[vdW-DF-cx] CoPtPdNi in I-4m2, (100) surface, 3.8 Å film: magnetic moment = 0.85 μ_B/atom
[r2SCAN+rVV10] MnRbCs₂O₄ in Imm2, (100)-oriented surface, 6.3 Å thick layer: magnetic moment = 0.25 μ_B/atom
[r²SCAN] MnInI₃ in C2/m (remark: not the ground state): magnetic moment = 1.00 μ_B/atom
[AM05] AlCu₃Ti₂ in Cmmm: magnetic moment = 0.21 μ_B/atom
[HSE] CoSc₂Mg₂ in I4/mmm, (110)-oriented surface, 8.8 Å thick layer: magnetic moment = 0.06 μ_B/atom
[MS-B86bl] CoFeRh₈ in Cmmm: magnetic moment = 0.49 μ_B/atom
[PBEsol+SOC] Cs2RbFeF6 in Fm-3m, (110) surface, 6.5 Å film: magnetic moment = 0.50 μ_B/atom
[HSE] Pd6Cu5Ge, (010) film, about 13 Å thick (on the ordered crystal's own axes), with Ni for the outermost Cu: magnetic moment = 0.18 μ_B/atom
[r2SCAN+rVV10] Ru2Co3 in Immm: magnetic moment = 1.26 μ_B/atom
[r²SCAN] Co₂FeB, thin film exposing the (010) face, about 10 Å thick, with manganese in place of the outermost cobalt: magnetic moment = 1.78 μ_B/atom
[optPBE-vdW] VNb₂TaN₄ in P3m1, (11-20)-oriented surface, 5.8 Å thick layer: magnetic moment = 0.10 μ_B/atom
[GGA-PBEsol] Fe2Ga3 in P-3m1, (0001) surface, 9.8 Å film: magnetic moment = 0.72 μ_B/atom